DFT results

At the r2SCAN+rVV10 level, a bilayer of GaSe-type GaInS2 (S-Ga-In-S from the bottom) on GaSe with its upper layer shifted 5/12 of the cell's long diagonal from AbbA AbbA stacking (sites lettered from the bottom, anions in capitals, strained to a common lattice, AbbA BccB is at 1/3) (remark: not checked against measurements) shows a ΔE vs. AbbA BccB stacking of 8.74 meV per unit cell, a vdW gap d$_{vdW}$ (atomic plane to atomic plane) of 3.280 angstrom and an electrostatic potential offset between vacuum plateaus (top minus bottom) of -399.8 mV.
At the r2SCAN+rVV10 level, a parallel bilayer of GaSe-type AlSe on GaSe in AbbA AbbA stacking (sites lettered from the bottom, anions in capitals, strained to a common lattice) (remark: not checked against measurements) shows a ΔE vs. AbbA BccB stacking of 62.72 meV per unit cell, a vdW gap d$_{vdW}$ (atomic plane to atomic plane) of 3.971 angstrom and an electrostatic potential offset between vacuum plateaus (top minus bottom) of 13.1 mV.
According to rev-vdW-DF2, parallel-stacked bilayer GaSe halfway between the AbbA BccB and AbbA CaaC stackings (biaxial strain of +4%, stacking sequence read from the bottom up, capital letters denote anions) (remark: not checked against measurements; sensitive to the choice of valence shells) has a ΔE vs. AbbA BccB stacking of 18.45 meV per unit cell and a vdW gap d$_{vdW}$ (atomic plane to atomic plane) of 3.262 angstrom.
At the r2SCAN+rVV10 level, a bilayer of GaSe-type In2SSe (S-In-In-Se from the bottom) on GaSe-type In2SSe (Se-In-In-S from the bottom) midway between AbbA BccB and AbbA CaaC stacking (stacking sequence read from the bottom up, capital letters denote anions) (remark: not checked against measurements) shows a ΔE vs. AbbA BccB stacking of 22.61 meV per unit cell and a vdW gap d$_{vdW}$ (atomic plane to atomic plane) of 3.128 angstrom.